Calculations on Mg2CdZn3S6 [P3m1] with GGA-PBE (remark: doubtful: it includes the strain energy of another functional's geometry) yield a formation energy per atom of -0.97 eV/atom. Calculations on rock-salt ZrN [No. 225] with revTPSS yield a formation energy per atom of -1.87 eV/atom. Experiment gives ZrN (Fm-3m) a formation enthalpy of -365.3 kJ/mol (fcc metal lattice, 298 K). With GGA-PBE, we obtain for ZrHfSi₂ [No. 47] a formation energy per atom of -0.51 eV/atom. With GGA-PBE, we obtain for Co₄Ti₄Ge₇ [No. 139] a formation energy per atom of -0.51 eV/atom. Calculations on Fe₂Co₃Cu₃ [No. 99] with PBE+D2 (remark: doubtful: it includes the strain energy of another functional's geometry) yield a formation energy per atom of 0.10 eV/atom. Calculations on Mo₂Rh₃ [No. 164] with vdW-DF-C09 (remark: doubtful: it includes the strain energy of another functional's geometry) yield a formation energy per atom of 0.10 eV/atom. With SevenNet-0 (machine-learned potential), we obtain for Al4PN2Sb [P3m1] a formation energy per atom of -0.57 eV/atom. Calculations on Nb₅Al₂C₃ [No. 166] with r2SCAN meta-GGA yield a formation energy per atom of -0.66 eV/atom. Calculations on Rb₄TiSe₄ [No. 215] with DFT-LDA yield a formation energy per atom of -1.19 eV/atom. With GGA-PBE, we obtain for Hf₄MnAs [No. 124] a formation energy per atom of -0.42 eV/atom. With r2SCAN meta-GGA, we obtain for Fe3Co4Pt5 [Pmmm] (remark: doubtful: it includes the strain energy of another functional's geometry) a formation energy per atom of -0.25 eV/atom. Calculations on Sn2S3Se [P3m1] with rev-vdW-DF2 yield a formation energy per atom of -0.20 eV/atom.